formula  symmetry  case  method  remark  result
gas-phase reaction Si(OMe)3(OEt) → SiH(OMe)3 + MeCHO  -  -  r2SCAN-D4//PBE0-D3(BJ)  not checked against measurements  one-step activation enthalpy at 298 K 286.0 kJ/mol
CoSi2  Fm-3m  free-standing 0.75 nm thick (110) film, 4 atomic layers, with 5 N atoms/nm² adsorbed in an ordered layer on the top face  r2SCAN  this method missed its lab check on elements' work functions  WF (avg. of top and bottom faces) 5.26 eV
interstitial hydrogen in amorphous indium gallium zinc oxide (In:Ga:Zn = 2:1:2)  -  charge state +1, hydroxyl group, O–In bonds 2.12 and 2.34 Å, O–Zn bond 2.15 Å, nearest H···O contact 1.58 Å  r2SCAN  a learned potential made the glass; this method's wavenumbers just missed their lab check  O-H stretching mode frequency (harmonic) 2886 cm^-1; O–H distance 1.005 angstrom; net charge on H by Bader partitioning 0.63 e
monoclinic B4C (boron carbide)  Cm  molybdenum at an interstitial site  r2SCAN  the spin is unsure; a lower state may be missing  unpaired electron count at charge +2 0.0; unpaired electron count at charge +1 1; unpaired electron count at charge 0 0.0; unpaired electron count at charge -1 1; unpaired electron count at charge -2 0.0; local magnetic moment on the Mo atom in charge state +1, within its PAW sphere 0.63 μB
the reaction TiBr4(g) + 2 SiHCl3(g) + 2 H2(g) → TiSi(s) + SiCl4(g) + 4 HBr(g) + 2 HCl(g)  -  -  RPBE//rev-vdW-DF2  this method missed its lab check, putting depositions too far uphill  electronic reaction energy ΔEr 4.80 eV; free energy change of the reaction at 200 °C, 1 bar of each gas 3.53 eV; free energy change of the reaction at 300 °C, 1 bar of each gas 3.28 eV; free energy change of the reaction at 400 °C, 1 bar of each gas 3.04 eV
first transition state in the aqueous cleavage of the Al-O bond of Al(OH)2(H2O)-OSi(OH)3 (a cluster model of a silicate of Al) by HF  -  3 further explicit waters, etchant at 1 mol/L, a path on which the metal first binds the new group; at this point: Al-F forms and H transfer  ωB97M-V/SMD//B3LYP-D4  -  Wiberg bond order (WBO) of the aluminum–oxygen bond to the leaving group 0.57; intrinsic atomic orbital partial charge on the central aluminum atom 1.52 e; IAO charge on the leaving O -1.07 e; forming-bond Al–F Wiberg index 0.12
WSSe/MoSe2 van der Waals bilayer (AbA CbC, upper layer ordered Se-W-S from the interface)  -  anion positions in capital letters, lowest plane first, strained to remove the lattice mismatch  optB86b-vdW  not checked against measurements; sensitive to the choice of valence shells  total energy relative to the AbA BaB configuration 26.10 meV per unit cell; vertical separation between the closest atomic planes of neighboring layers 3.326 angstrom
amorphous phase of SiO2  -  reaction Si-O + HBr → Si-Br + H-O of one molecule with one Si-O bond, scission of one 1.62 Å bond chosen for its low-energy product, with 4 O around the attacked silicon and 2 Si subtending 143° at the leaving oxygen  transition-state theory on r2SCAN+rVV10  not checked against measurements; a learned potential made the glass; no tunnelling or back reaction  log₁₀(k0/s⁻¹) at 25 °C, with the zero-point term absorbed into the prefactor k0 11.1; log10 of the rate constant in s⁻¹ from the pre-reaction complex at 400 °C 0.7; common logarithm of the rate per bond in s⁻¹ at sorption equilibrium with 1 bar of gas at 400 °C -3.9; log₁₀(k0/s⁻¹) at 400 °C, with the zero-point term absorbed into the prefactor k0 11.4; log10 of the rate constant in s⁻¹ from the pre-reaction complex at 900 °C 5.3; common logarithm of the rate per bond in s⁻¹ at sorption equilibrium with 1 bar of gas at 900 °C 0.1
isolated neutral As–Cd atom pair  -  lowest-lying state found, taken as positive with the positive pole at Cd  scalar-relativistic r2SCAN  -  electric dipole moment at an internuclear distance of 2.2 Å 3.59 D; electric dipole moment at an internuclear distance of 2.4 Å 0.36 D; electric dipole moment at an internuclear distance of 2.6 Å 0.62 D
Si(100)-(2×1), with one NH2 and one H on each dimer, and every NH2 on the same side of the row  -  band of the antisymmetric N-H stretch of NH2 bonded to Si (3 modes per cell) at the reacting site before the step N-H* + SiMe3(NMe2) → N-SiMe3* + HNMe2, 1.2 nm² cell  r2SCAN+rVV10  not checked against measurements; this method's intensities are noisy on Si and Ge, and weak ones by twofold or more  IR band intensity per simulation cell (electric field along the surface normal) 0.3 km/mol
COOH adsorbed on F-precovered Mo(110) with 10.7 F atoms per nm²  -  1.12 nm² surface supercell  rev-vdW-DF2  the layer rearranges into a higher form than its reference, and a lower one may exist; the layer has a lower arrangement that the search missed  net Bader charge of the adsorbate -0.84 e; change in surface work function after adsorption 0.18 eV; wavenumber of the stiffest harmonic adsorbate mode 3524 cm^-1
AlMe2Cl adsorbed on AlN(0001), with NH2 on three in four of the top Al atoms and NH3 on the rest  -  adsorbed without dissociation, 1.00/nm²  ωB97M-V//r2SCAN+rVV10  not checked against measurements; the slab has an unscreened polarization field  adsorption energy relative to ½ [AlMe2Cl]2 -0.73 eV
sinoite (disilicon dinitride oxide)  -  hydrogen at an interstitial site, charge -1, C1 symmetry, local vibrational mode: the 2nd highest of 2, a bend or wag of H across its bond to Si  HSE06 at r2SCAN's lattice  may lie within the host's longitudinal optical band  harmonic frequency 1280 cm^-1
elementary step CH3CHCH2* + * → CH3CHCH* + H* on Rh(211)  -  -  optB88-vdW//rev-vdW-DF2  the same calculation in rev-vdW-DF2 missed its lab check  energy barrier for the surface reaction from the adsorbed initial state 0.49 eV; Ea,app (from the gas-phase reactant) -1.15 eV
EI fragmentation Mo(C2H4)(CO)5 + e⁻ → [CO]⁺ + Mo(C2H4)(CO)4 + 2e⁻ (gas phase)  -  -  ωB97M-V//ωB97X-D3(BJ)  not checked against measurements  thermochemical reaction threshold ΔE(0 K) 15.61 eV
Co(CH3CH(CH3)NCHCHNC(CH3)CH3)* on Al/Co-terminated CoAl(110)  -  -  rev-vdW-DF2  this method missed its lab check  ΔE_form (ref. Co(s), CH4(g), NH3(g), H2(g)) 6.89 eV
H/Pt(111) penetration TS  -  the most weakly bound atom of an adsorbed layer of 14.8 H atoms/nm² (7 per cell), with the others left on the surface, between its most stable site up to 2.15 Å deep and that 2.15 to 4.3 Å deep  rev-vdW-DF2  -  Δz of H from the topmost clean-surface atoms (positive outward) -2.28 angstrom; H–Pt NN distance 1.73 angstrom; d(H–H) to the nearest other atom of the adlayer 3.32 angstrom; atoms-in-molecules (AIM) charge of hydrogen -0.01 e
CHCCHCCH + O → CHCCHCC + OH reaction with all species adsorbed on Ru(0001)  -  -  rev-vdW-DF2  -  length of the breaking C-H bond in the transition state 1.46 angstrom; H-O bond length in the transition state (forming bond) 1.22 angstrom; absolute value of the transition-state imaginary frequency, frozen slab 1587 cm^-1; net atomic Bader charges summed over the adsorbate in the transition state -1.67 e; ZPVE correction to the forward barrier height -0.14 eV
p(2×2) asymmetric-dimer reconstruction of clean Ge(100)  -  surface Ge atom (bonded to 3 Ge, and to Cl of the adsorbate; 0.5 Å below the adsorbate-free surface's top heavy atom) beside reacted SiCl4 (split into Cl3Si (on Ge) and Cl (on Ge)), adsorbed at a surface density of 0.78 × 10¹⁴ per cm²  r2SCAN on r2SCAN+rVV10 geometries  other products may be lower  net Bader charge of the germanium atom in the ground state 0.45 e; Q_Bader of Ge (final state, incl. core-hole charge) 0.19 e
gas-phase silylation Pt(acac)2 + Si2H6 → Pt(SiH3)(acac) + SiH3OC(CH3)(CHC(CH3)(O))  -  acac: acetylacetonate  r2SCAN-D4//ωB97X-D3(BJ)  not checked against measurements; a species has a lower, rearranged form  enthalpy of reaction at 298 K 78.7 kJ/mol
a-In–Ga–Zn–O with cation ratio In:Ga:Zn = 3:1:2  -  Zn atom (bonded to 5 O at 1.90 to 2.35 Å), melt-quench model no. 3, without defects  HSE06 on r2SCAN geometries  such values missed their lab check; a learned potential made the glass  ⁶⁷Zn quadrupolar coupling constant C_Q -28.6 MHz
3-atom cobalt nucleus on clean TiN(111) (Ti-terminated)  -  most stable cluster geometry obtained, surface reaction not included  RPBE  the same calculation in r2SCAN+rVV10 missed its lab check; the slab's magnetism may be an artefact; its magnetic state differs between methods  Eb/n relative to isolated adatoms (positive = attractive) 0.10 eV; E_detach (one atom to an isolated adatom) 0.22 eV; excess energy per atom relative to the bulk metal 0.29 eV; energy released per atom on forming the adsorbed cluster from free gas-phase atoms (positive if exothermic) 4.06 eV
Co (0001) surface, no adsorbates  -  etch step CCl4(g) → CCl3 (on 2 Co) + Cl (on 3 Co), where the CCl3 is held only through its Cl, with no bond from its C to the surface (CCl4 breaking its C-Cl bond), surface unit cell of 0.84 nm²  r2SCAN+rVV10  -  zero-point energy correction to the pre-reaction adsorption energy -0.02 eV
underdense amorphous InGaZnO4 of density 4.75 g/cm³  -  O atom (bonded to 2 In and 1 Zn at 1.89 to 2.12 Å), melt-quench model no. 4, without defects  r2SCAN with semicore states  such values missed their lab check; a learned potential made the glass  ¹⁷O quadrupole coupling constant (C_Q) 5.41 MHz
rutile cell of 16 TiO2 formula units with 1 Ti replaced with Ga and 1 H inserted interstitially  -  lowest-energy configuration found, relaxed to zero stress, space group P1, parent rutile axes with a ≤ b  r2SCAN+rVV10  not checked against measurements; the rutile cell can't hold a distortion that may lower it; undoped rutile TiO2 comes out much too soft; includes local shifts around the defects  polar displacement parallel to a averaged over titanium sites 0.005 angstrom; site-averaged Ti polar displacement δb 0.011 angstrom; mean Ti polar displacement ⟨uc⟩ 0.009 angstrom
Mg-doped wurtzite ZnO with Mg on 50% of cation sites  -  (0001) layer biaxially strained by +1%, one Zn24Mg24O48 quasirandom cell, no configurational averaging  r2SCAN  the same calculation in HSE06 missed its lab check  computed energy band gap (counting any defect levels) 2.47 eV
bcc W(110)/TaN(111)/bcc W(110) junction with 3 atomic layers of Ta-terminated rock-salt TaN  -  bottom-to-top order, 6:5:6 commensurate interface supercell (surface cells per layer), max. strain 1.3%, layer-to-layer twist of close-packed rows 19°, then 19°  r2SCAN + Landauer transport  this method missed its lab check on sharp joins of pure metals; an idealized interface  specific resistance 2.53 fΩ m²; average electron reflection coefficient 67.2 %; ballistic Landauer conductance per unit area 0.2653 ×10¹⁵ S/m²
m-HfO2(001) on a-SiO2  -  O atom (bonded to 1 Si at 1.63 Å and 2 Hf at 2.02 to 2.35 Å; 3.3 Å from the defect's centre; at the interface) at an O vacancy (charge -1; spin moment 1 μB; 0.2 Å into the monoclinic HfO2 from the interface) in a stack  PBEsol ΔSCF on HSE06 geometries  atoms' shifts narrowly missed their lab check; one small model of the interface; the mean of any spin-split line  O 1s CLS vs. the average BE in the defect-free m-HfO2 interior 0.03 eV
NiCl* + H* → Ni* + HCl* on Ni(111)  -  -  harmonic transition-state theory on r2SCAN+rVV10//rev-vdW-DF2  the same calculation in rev-vdW-DF2 missed its lab check on barriers; probably too high; only an estimate, as no saddle converged  log10 k_fwd (s⁻¹ per site, unit coverages) at 200 °C -5.9; log10 k_fwd (s⁻¹ per site, unit coverages) at 300 °C -2.1; log10 k_fwd (s⁻¹ per site, unit coverages) at 400 °C 0.6
perovskite CaHfO3  -  (001) film at -3% biaxial strain, space group P21/m, pseudocubic axes a ≤ b, single domain at 0 K and fixed strain  PBEsol  not checked against measurements  mean static relative permittivity 29.0; static out-of-plane permittivity 34.9; zero-frequency relative permittivity along a 18.6; total (electronic + ionic) dielectric constant along b 33.5; static dielectric constant along c 34.9
cubic Al3Sc (scandium trialuminide)  Pm-3m  Hf substituting for Sc at the (111) antiphase boundary, R = 1/2[1-10]  RPBE on r2SCAN geometries  not checked against measurements  ΔE_seg (site adjacent to the fault plane, nearest position, negative = segregation favored) -0.147 eV
removal of one fluorine atom from an isolated GaOF molecule to leave GaO  -  -  CCSD(T)//ωB97X-D3(BJ)  not checked against measurements  BDE(0 K) 4.75 eV